Crystal; Space group; System; Theory; Result; experiment
wurtzite-kesterite copper zinc silicon sulfide; -; -4.5% biaxial strain in the (001) plane; evGW0@PBEsol; calculated smallest direct gap 2.635 eV; unstrained Cu2ZnSiS4 (wurtz-stannite, Pmn21): smallest direct gap 3.32 eV (300 K)
trigonal HgInTeI; P3m1; +1.6% biaxial strain in the (0001) plane, other dimensions held; HSE06+D3; "calculated smallest direct gap 1.197 eV; reciprocal of the direction-averaged inverse hole effective mass 0.353 mₑ; E_strained − E_unstrained 3.197 meV atom⁻¹; average in-plane stress (σxx + σyy)/2 (tensile > 0) 0.775 GPa"; -
C4H6Cl10Ge4; P-1; on the lattice of C4H6Cl10Si4; GW (G0W0@PBE); calculated smallest direct gap 6.516 eV; -
cubic PtSTe; F4̄3m; -; HSE06; "calculated smallest direct gap 1.438 eV; Voigt–Reuss–Hill shear modulus 26.16 GPa; modulus of elasticity (Hill average) 67.01 GPa; single-crystal elastic constant C11 75.56 GPa; single-crystal elastic constant C12 38.65 GPa; single-crystal elastic constant C44 33.05 GPa"; -
tetragonal MgPb₄SSe₄; I4/m; at 3 GPa; GLLB-SC; calculated smallest direct gap 1.641 eV; -
BaSrTi2Sn4O12; I4mm; -1% biaxial strain in the (001) plane; evGW0@r2SCAN; calculated smallest direct gap 3.813 eV; -
monoclinic CdSn₂O₂I₂; C2/m; on the lattice of CdSn2O2Br2; HSE06; calculated smallest direct gap 2.262 eV; -
CSi5; R32; -; PBEsol0; calculated smallest direct gap 2.278 eV; -